According to DFT (r2SCAN), hcp Ru (10$\bar{1}$1)[1$\bar{2}$10] symmetric tilt grain boundary containing Ga (solute coverage of one atom per 0.66 nm²) (remark: this method missed its lab check) has a ΔE$_{seg}$ for the most stable segregation site, bulk Ru substitutional reference (negative = attractive) of -0.59 eV.